Compound  Symmetry  Case  Theory  Result
In$_{2}$PSb  P3m1, #156  -1% biaxial strain parallel to (0001)  DFT-LDA  calculated band gap 0.00 eV
Al$_{2}$PBi  R-3m, #166  +1.2% biaxial strain parallel to (0001)  DFT (PBEsol)  lattice constant a 3.735 Å; lattice constant c 20.57 Å; density 5.893 g/cm³; mean distance to the nearest neighbour 2.655 Å; shortest distance from Bi to its first shell of neighbours 3.001 Å; longest distance from Bi to its first shell of neighbours 3.001 Å